Simulation summary

## HoCu₂Si₂ (I4/mmm)
r²SCAN results
interband part of Im ε(ω) at a photon energy of 3 eV: 15
interband part of Im ε(ω) at a photon energy of 5 eV: 9.9